r2SCAN meta-GGA predicts that Cu₃Sn (#59) (D0a structure, axes b < c < a, in shear on (010) along [100], other stresses relaxed) has a volumetric strain at a shear strain of 19.2% of 1.1 % and a volumetric strain at a shear strain of 21% of 1.4 %.
r2SCAN meta-GGA predicts that PtSi (Pnma) (MnP-type structure, axes b < a < c, in tension along [010], other stresses relaxed) (remark: in r2SCAN the structure is unstable, or nearly so, even before it's strained) has a ΔV/V_0 at 1% tensile strain of 0.3 %, a ΔV/V_0 at 2.5% tensile strain of 0.8 %, a ΔV/V_0 at 5% tensile strain of 1.6 %, a ΔV/V_0 at 7.5% tensile strain of 2.5 %, a ΔV/V_0 at 10% tensile strain of 3.4 % and a ΔV/V_0 at 12.5% tensile strain of 4.2 %.
r2SCAN meta-GGA predicts that Ag₃Sn (#59) (D0a structure, axes b < c < a, in shear on (010) along [001], other stresses relaxed) has a volumetric strain at a shear strain of 12.2% of 0.6 % and a volumetric strain at a shear strain of 14% of 0.7 %.
r2SCAN meta-GGA gives Ru (ruthenium) (#225) (in uniaxial strain normal to (100), lateral lattice held) (remark: run without spin, though a magnetic state lies lower at the highest stress; past the first instability in r2SCAN) a ΔV/V_0 at 27% tensile strain of 27.0 %, a ΔV/V_0 at 30% tensile strain of 30.0 % and a ΔV/V_0 at 33% tensile strain of 33.0 %.